low-density amorphous structure of InGaZnO4 at 5.53 grams per cubic centimetre, In atom (bonded to 5 O and 1 H; to 6 O without the defect; 2.20 Å from the defect) at an O vacancy holding two H (charge +2; as one H on metal and a hydroxyl; the missing O was bonded to 1 In and 2 Ga; nearest metals Ga at 1.7 Å, In at 2.2 Å, Ga at 2.5 Å, Zn at 3.0 Å and Ga at 3.5 Å) by r2SCAN (remark: not checked against measurements; a learned potential made the glass; without the cell's charged background, about 0.2 eV higher per unit of positive charge; with the core hole its sign may differ) => In 1s XPS binding energy shift (initial-state approximation) referenced to the mean of all In sites in the defect-free film 0.73 eV, initial-state In 1s core-level shift (CLS) from the same atom's binding energy in the pristine structure 0.78 eV